- Cl2 adsorbed at the hydroxylated (001) surface of anatase TiO2, with a terminal OH density of 4.7 nm⁻², adsorbed as the whole molecule, 0.78 per square nanometre: r²SCAN+rVV10 (remark: the real surface's reconstruction is left out) E_def,surf 0.05 eV, E(adsorbate in adsorbed geometry) − E(relaxed free adsorbate) 0.02 eV, adsorbate-surface interaction energy E_int at the adsorbed geometry -0.42 eV, ΔE_c,nl on adsorption (nonlocal dispersion term) -0.15 eV, ΔZPVE upon adsorption 0.02 eV, top harmonic vibrational wavenumber of the adsorbate 476 cm-1
- adsorbed GeCl4 on amorphous SiO2 at an OH coverage of 4.1 groups per nm², adsorbed as the whole molecule, 0.69 per square nanometre: r²SCAN+rVV10 (remark: one small patch, and a learned potential made the glass; the surface is metastable, as it has a lower form) E_def,surf 0.01 eV, E(adsorbate in adsorbed geometry) − E(relaxed free adsorbate) 0.01 eV, adsorbate-surface interaction energy E_int at the adsorbed geometry -0.65 eV, ΔE_c,nl on adsorption (nonlocal dispersion term) -0.40 eV, ΔZPVE upon adsorption 0.01 eV, top harmonic vibrational wavenumber of the adsorbate 460 cm-1
- AlEt3 adsorbed on Ru(0001), with a full layer of H in fcc hollows, adsorbed as the whole molecule, 0.99 per square nanometre: r²SCAN+rVV10 E_def,surf 0.01 eV, E(adsorbate in adsorbed geometry) − E(relaxed free adsorbate) 0.09 eV, adsorbate-surface interaction energy E_int at the adsorbed geometry -0.96 eV, ΔE_c,nl on adsorption (nonlocal dispersion term) -0.65 eV
- WF6 precursor or reactant on a fluorinated monoclinic HfO2(-111) surface with 18.3 fluorine atoms per nm², adsorbed as the whole molecule, 0.76 per square nanometre: r²SCAN+rVV10 (remark: the surface is metastable, as it has a lower form; a bond of the surface opens) E_def,surf 0.23 eV, E(adsorbate in adsorbed geometry) − E(relaxed free adsorbate) 0.10 eV, adsorbate-surface interaction energy E_int at the adsorbed geometry -0.85 eV, ΔE_c,nl on adsorption (nonlocal dispersion term) -0.34 eV